DFT results

## one Ta atom replacing one Si atom 4.4 Å under the Si-terminated (112) face of MoSi₂ in its tetragonal form
rev-vdW-DF2 results
height h of Ta above the top atoms of the bare surface: -3.86 Å
off-center displacement of Ta: 0.49 Å
nearest-neighbor Ta–Mo distance: 2.53 Å
nearest-neighbor Ta–Si distance: 2.66 Å
Bader net atomic charge Q(Ta): 0.85 e
maximum host-atom displacement: 0.48 Å

## Ta-doped Rh(100) (one substitutional Ta in the topmost layer)
rev-vdW-DF2 results
height h of Ta above the top atoms of the bare surface: 0.04 Å
off-center displacement of Ta: 0.04 Å
nearest-neighbor Ta–Rh distance: 2.64 Å
Bader net atomic charge Q(Ta): 1.25 e
maximum host-atom displacement: 0.04 Å